DFT results

Calculations on a C atom (in C12H34N4Zr; bonded to 3 H and C; 5.1 Å above the adsorbate-free surface's top heavy atom) of reacted Zr(NEtMe)4 (turned into C12H34N4Zr (with H2 from the slab, on O)) on a-SiO2 functionalized with OH at 4.1 groups/nm² (coverage 0.69 per nm²) with r2SCAN+rVV10 (remark: one small patch, and a learned potential made the glass; the surface is metastable, as it has a lower form; other products may be lower) yield a r(C-H) of 1.09 Å and an internuclear distance of the carbon-carbon bond of 1.52 Å.
With HSE06 at r2SCAN's lattice, we obtain for the C_{O}–H_{i} pair in m-HfO2 (charge -1, at a 4-fold site of O, C1 symmetry) a C-H bond distance at the defect site of 1.107 Å.